According to r²SCAN, Ca2RhCu2 (Immm) has a formation energy per atom of -0.25 eV atom⁻¹.

At the r²SCAN level, La2Ru2Sn (P4/mbm) shows a formation energy per atom of -0.39 eV atom⁻¹.

According to HSE06, Ag3VO4 (silver orthovanadate) (C2/c) has a formation energy per atom of -1.16 eV atom⁻¹.

According to r²SCAN, Nb2SiC (P63/mmc) has a formation energy per atom of -0.61 eV atom⁻¹.

According to r²SCAN, ZrTa2C2 (R-3m) has a formation energy per atom of -0.83 eV atom⁻¹.

According to r²SCAN+U+rVV10, BiGaO4 (I41md) (no spin) has a formation energy per atom of -1.46 eV atom⁻¹.

At the r²SCAN level, ZnGaGeAs3 (P2221) shows a formation energy per atom of -0.30 eV atom⁻¹.

At the r²SCAN level, Ca3Pt4Cd8 (Fm-3m) shows a formation energy per atom of -0.57 eV atom⁻¹.

According to r²SCAN, Dy2ThGa4 (Immm) has a formation energy per atom of -0.76 eV atom⁻¹.

According to r²SCAN, hcp rhenium (P63/mmc) has a formation energy per atom of 0.00 eV atom⁻¹.

According to r²SCAN+rVV10, Pd6S (P-31c) has a formation energy per atom of -0.15 eV atom⁻¹.

According to r²SCAN+rVV10, KGa3Ge (I4mm) has a formation energy per atom of -0.20 eV atom⁻¹.